Calculated properties

Formula	Symmetry	Case	Method	Remark	Result
gaseous Rh(thd)(CO)2	-	name: dicarbonyl(2,2,6,6-tetramethyl-3,5-heptanedionato)rhodium	binary-encounter-Bethe (BEB) theory on G0W0 levels//ωB97X-D3(BJ)	not checked against measurements	maximum total ionisation cross section by electron impact 45.3 Å²; E(σ_max) for electron-impact ionization 78 eV
Zn substituting for Cu at the coincidence interface of Al-terminated θ-CuAl2(001) with TiN(001)	-	most stable site, one solute atom per 0.72 nm², matched at 1:4 surface cells, rotated by 0°, TiN strained by 0.3% and 0.3%	r2SCAN	an idealized interface, with no sites tried inside the TiN	smallest Zn-Cu spacing around the Zn solute 2.46 Å; smallest Zn-Al spacing around the Zn solute 2.51 Å; smallest Zn-Ti spacing around the Zn solute 3.35 Å; site volume of the Zn solute from Voronoi tessellation 13.8 Å3
initially clean Al(100) after adsorption of 0.8 S atoms per nm²	-	1.27 nm² supercell	r2SCAN+rVV10	this method missed its lab check on level shifts	work function 4.46 eV; work function change relative to the unmodified surface 0.04 eV
amorphous Ga-Zn-O with Ga:Zn = 1:2	-	Zn atom (bonded to 4 O; 3.00 Å from the defect) at an O vacancy (charge +2; the missing O was bonded to 1 Ga and 2 Zn; nearest metals Ga at 1.9 Å, Zn at 2.6 Å, Zn at 3.0 Å, Ga at 3.0 Å and Zn at 3.6 Å)	HSE06 on r2SCAN geometries	such values missed their lab check; a learned potential made the glass	⁶⁷Zn quadrupole coupling C_Q (eQV_zz/h) 25.4 MHz
Mg-doped rutile TiO2 with 1 Mg replacing Ti and 1 O vacancy per 8 formula units	-	most stable configuration found, (110)-oriented film coherently strained on MoO2, P1 symmetry, ideal rutile axes with a ≤ b	PBEsol	not checked against measurements; for one orientation of the dopants; the film keeps a shear from its dopants' order	a 4.787 Å; unit cell parameter b 4.799 Å; lattice parameter c 2.774 Å
(2×1)-reconstructed Si(100) surface with each dimer atom capped by a single H	-	band of the symmetric stretch of H bonded to Ru and Si (mixed with the antisymmetric stretch of H bonded to Ru and Si; one mode per cell) at the reacting site after the step Si-H* + Ru(EtCp)(dmpd) → Si-Ru(EtCp)* + Hdmpd (dmpd = 2,4-dimethylpentadienyl), 1.2 nm² surface cell	PBEsol	not checked against measurements; the product may have lower forms	out-of-plane IR intensity per cell 5.2 km/mol
4H-SiC	P63mc	H_i–Ge_Si, Si site with quasi-cubic stacking, spin magnetic moments of 0 μB in the +1 charge state and 1 μB in the 0 charge state, with the +1 state in a metastable atomic configuration	HSE06	one charge is never the lowest (negative U); one vibration describes it poorly; such values missed their lab check	Huang–Rhys factor in charge state +1, starting from the geometry of charge state 0 18; effective mode energy in charge state +1, one-dimensional +1/0 configuration coordinate 149 meV; effective mode energy in charge state 0, one-dimensional +1/0 configuration coordinate 73 meV
aqueous conversion of [Ce(C2H4NO2)(H2O)6]²⁺ (dodecahedral, doublet, ligand bound by 1 O on N and 1 carbonyl O, protonated at amide N) to [Ce(C2H4NO2)(H2O)7]²⁺ (capped square antiprismatic, doublet, ligand bound by 1 O on N and 1 carbonyl O, protonated at amide N)	-	balanced by liquid water; ligand, in any protonation state: acetohydroxamate	ωB97M-V/SMD//B3LYP-D4 with no outer waters	not checked against measurements	Gibbs energy change under standard-state conditions at 25 °C -3.1 kJ mol⁻¹
the aqueous cleavage of the Si-O bond of Si(CH3)(OH)2-OSiH3 (a cluster model of a low-k organosilicate) by water	-	no further explicit waters, etchant at 1 mol/L, an alternative to the lowest path found, direct path with no adduct	LC-ωPBE-D3(BJ)/SMD//B3LYP-D4	this method missed its lab check	activation free energy at 25 °C (largest rise from the reactants or any earlier minimum) 153.3 kJ mol⁻¹
Σ3 (111)[1-10] symmetric tilt grain boundary in L12 Al3Sc	-	40-site bicrystal, 5.8 Å wide at its narrowest, GBs every 12 Å, 450 eV basis cutoff, strained along the GB normal at 0 K with lateral lattice constants fixed, ε = 0 at the pristine bicrystal length, positive = tensile	RPBE	-	normal stress σn (ε = 0%) 0.1 GPa; normal stress σn (ε = 3%) 4.4 GPa; normal stress σn (ε = 6%) 7.7 GPa; normal stress σn (ε = 9%) 9.9 GPa; normal stress σn (ε = 12%) 11.1 GPa; normal stress σn (ε = 15%) 11.8 GPa
amorphous SiO2 with 4.1 OH per nm²	-	etch step (*O)SiF3 + HF(g) + NH3(g) → *OH + NH3(g) + SiF4(g) (HF breaking the last Si-O back bond, with NH3 as the proton's relay; once the site has reacted with 1 HF), at a site where one Si atom starts bonded to F at 1.56, F at 1.57, F at 1.57, O at 1.59 Å, 1.45 nm² cell	ωB97M-V//r2SCAN+rVV10	not checked against measurements; a better way to the gas may need less; one patch of a glass that a learned potential made; one site of one small amorphous model; the product is barely a minimum; the surface is metastable, as it has a lower form	ΔE_des for both gaseous products 1.03 eV
TiSi by thermal ALD from Ti(N(CH3)2)4 (first pulse) and SiH3CH3 (second pulse) on the Si-terminated TiSi(210) surface (axes b < c < a)	-	doses: 10 Pa for 2 s then 100 Pa for 10 s, with 5 s purges	a mean-field microkinetic model on rev-vdW-DF2 (worse than guessing on published processes)	this model missed its lab check; growth from the precursor alone may be false; the model has no sink for the precursor's carbon, so any that stays limits growth; saturation is unsure, as dense layers rebuild the surface; no growth of TiSi, with solid C favoured; that may be false, as this functional puts deposition too far uphill	net Si GPC at 100 °C 0.0077 atoms/nm²; net Ti GPC at 100 °C 0.00 atoms/nm²; net Si GPC at 200 °C 0.00 atoms/nm²; net Ti GPC at 200 °C 0.00 atoms/nm²; net Si GPC at 400 °C 0.00 atoms/nm²; net Ti GPC at 400 °C 0.00 atoms/nm²
hydroxyl-terminated monoclinic HfO2(-111) with 2.3 terminal and 2.3 bridged OH per nm²	-	band of the antisymmetric Hf-O stretch of O bonded to two Hf and Ru (mixed with the antisymmetric Hf-O stretch of O bonded to three Hf and Ru; Ru-C stretch of CH bonded to two C and Ru; one mode per cell) at the reacting site after the step O-H* + RuCp2 → O-Ru(C5H5)* + CpH, 1.3 nm² surface cell	PBEsol	not checked against measurements; the product may have lower forms; less sure, as it couples to atoms that were held	out-of-plane IR intensity per cell 2.7 km/mol
Ru(10-10) with 4.4 F per nm² on its terrace	-	etch step *RuF4 + *F → RuF5(g) (the Ru is an adatom, and takes F from the terrace), 0.92 nm² cell	r2SCAN+rVV10	not checked against measurements; its electronic state is in doubt; r2SCAN+rVV10's magnetism here may be an artefact	ΔEr to the lowest-energy adsorbed product found 0.54 eV
exchange reaction HfH2F2(g) + SiH4(g) → HfH3F(g) + SiH3F(g)	-	-	r2SCAN-D4//ωB97X-D3(BJ)	not checked against measurements	ΔH_rxn at 298 K 126.0 kJ mol⁻¹
homogeneous gas-phase protolytic reaction between AlCl2F and HF producing AlClF2 and HCl	-	-	PBE0-D3(BJ)//ωB97X-D3(BJ)	the same calculation in ωB97M-V missed its lab check on activation energies; the saddle lies below the separated products	ΔH‡(298 K) relative to separated reactants on the singlet surface -49.9 kJ mol⁻¹